Simulation summary

Crystal & System & Method & Remark & Result \\
\hline
t-phase HfO₂ (P42/nmc) with 6.25% Y (cation-site basis) and 1.56% compensating O vacancies (O-site basis) & clamped to the polar phase's (111) plane at 0% biaxial strain, in its own lowest orientation, one quasi-random Hf30Y2O63 cell & r2SCAN+rVV10 & the tetragonal cell is distorted, and is tetragonal only on average & average dynamical charge of Y, Born (transverse) 3.95 e; average dynamical charge of Hf, Born (transverse) 5.21 e; average dynamical charge of O, Born (transverse) -2.61 e \\
polar orthorhombic ZrO₂ (space group 29) with cation-site Y at 6.25% and compensating O vacancies on 1.56% of the O sublattice & (111) film at +2% biaxial strain, one quasi-random Zr30Y2O63 cell & r2SCAN+rVV10 & - & average dynamical charge of Y, Born (transverse) 3.98 e; average dynamical charge of Zr, Born (transverse) 5.34 e; average dynamical charge of O, Born (transverse) -2.67 e \\
t-phase HfO₂ (P42/nmc) with 12.5% Y (cation-site basis) and 3.12% compensating O vacancies (O-site basis) & clamped to the polar phase's (001) plane at 0% biaxial strain, in its own lowest orientation, one quasi-random Hf28Y4O62 cell & r2SCAN+rVV10 & the tetragonal cell is distorted, and is tetragonal only on average & average dynamical charge of Y, Born (transverse) 3.92 e; average dynamical charge of Hf, Born (transverse) 5.15 e; average dynamical charge of O, Born (transverse) -2.58 e \\
polar orthorhombic Hf₀.₅Zr₀.₅O₂ (space group 29) with cation-site Y at 6.25% and compensating O vacancies on 1.56% of the O sublattice & (111) film at 0% biaxial strain, one quasi-random Hf15Zr15Y2O63 cell & r2SCAN+rVV10 & - & average dynamical charge of Y, Born (transverse) 3.97 e; average dynamical charge of Hf, Born (transverse) 5.21 e; average dynamical charge of Zr, Born (transverse) 5.29 e; average dynamical charge of O, Born (transverse) -2.63 e \\